Calculated properties

W(100) without adsorbates, one impact of a neutral 15 eV He atom, incident along the normal, on a line that passes 0.35 Å from W 1.5 Å below the top and 1.87 Å from W 3.1 Å below the top, slab at 0 K by r2SCAN molecular dynamics (remark: not checked against measurements; one trajectory, not a mean) => residual broken-bond count in the slab 0.00
(0001) facet of a graphite crystal, one impact of a neutral 14 eV Ar atom, incident at 60° from the normal, on a line that passes 1.74 Å from C at the top and 1.03 Å from C at the top, slab at 0 K by r2SCAN molecular dynamics (remark: not checked against measurements; one trajectory, not a mean) => residual broken-bond count in the slab 0.00